[rev-vdW-DF2//r²SCAN+rVV10] Ru (0001), bare, reaction [C6H6N]* + Ru(PhEt)(Et-chd) → [C6H6N]Ru(PhEt)* + Et-chd (Ru(PhEt)(Et-chd) = (1-ethyl-1,4-cyclohexadiene)(ethylbenzene)ruthenium) at a full inhibitor layer of aniline (bound by aniline → C6H6N* + ½ H2; 1.9 per nm²), 1.57 nm² supercell (remark: not checked against measurements; from a constrained structure, not a true saddle; the true top may be higher): transition-state energy (relative to the separated reactants) = 0.76 eV, activation barrier (from the adsorbed state) = 1.70 eV
[HSE06-D3(BJ)//r²SCAN+rVV10] a-SiO2 slab with 4.1 surface OH per nm², reaction O-H* + Ta(NMe2)5 → O-Ta(NMe2)4* + HNMe2 (Ta(NMe2)5 = pentakis(dimethylamido)tantalum) at a full inhibitor layer of acetic acid (bound by AcOH + OH* → C2H3O2* + H2O; 3.4 per nm²), 1.45 nm² supercell (remark: not checked against measurements; one patch of a glass that a learned potential made; the slab has a lower form): transition-state energy (relative to the separated reactants) = 0.94 eV, activation barrier (from the adsorbed state) = 1.64 eV, shift of the transition-state energy by the inhibitor (inhibited less uninhibited surface, each at its best site) = 2.19 eV, reaction energy (from the separated reactants to the separated products) = -0.03 eV
[optB88-vdW//r²SCAN+rVV10] amorphous Si3N4 with 4.3 NH2 and 4.3 NH per 100 Å² of surface, reaction N-H* + HfCp(NMe2)3 → N-Hf(C5H5)(NMe2)2* + HNMe2 (HfCp(NMe2)3 = (cyclopentadienyl)tris(dimethylamido)hafnium) at a full inhibitor layer of butylamine (bound by BuNH2 → C4H11N*; 1.7 per nm²), less one molecule per cell,, 1.16 nm² supercell (remark: not checked against measurements; its edge-sharing tetrahedra may be unusually reactive; one patch of a glass that a learned potential made; the slab has a lower form): transition-state energy (relative to the separated reactants) = -0.38 eV, activation barrier (from the adsorbed state) = 1.08 eV, shift of the transition-state energy by the inhibitor (inhibited less uninhibited surface, each at its best site) = 0.23 eV, reaction energy (from the separated reactants to the separated products) = -0.99 eV